1. Ti6Al2O (space group Fm-3m), neutral O vacancy defect, 36-atom cell, chemical potentials of the pure elements: SCAN+rVV10 (remark: doubtful: it includes the strain energy of another functional's geometry) formation energy E_f 6.31 eV
2. SrB2C2 (space group I4/mcm): HLE17 hole effective mass mh* harmonically averaged over directions 0.544 mₑ
3. triiron aluminide (Fe3Al) (space group I4/mmm), (1 0 0) facet, slab thickness = 10.0 Å: GAM magnetic moment per atom 1.87 Bohr magnetons per atom
4. HfGe3Si2N8 (space group C2/m): DFT-r2SCAN cell length a 10.03 Å, unit cell dimension b 5.812 Å, lattice parameter c 5.843 Å